Calculated properties

PBE gives a neutral N interstitial in Re2N (space group P63/mmc) (24-atom cell) an electronic density of states near the Fermi level (within about 0.4 eV) of 0.384 states/eV per atom.
GFN1-xTB (tight binding) predicts that a neutral missing C atom (VC) in Ge3C (space group P3m1) (supercell of 36 atoms) has an electronic density of states near the Fermi level (within about 0.4 eV) of 0.220 states/eV per atom.